DFT-PBEsol gives In5GeSe3S (space group Cm) a volume of 23.3 Å³/atom.